Q: What does mBEEF give for the (110) surface of LaLu2AlO6 (Pmn21) (9.3 Å film)?
A: The conduction band minimum below the vacuum level is 1.8 eV.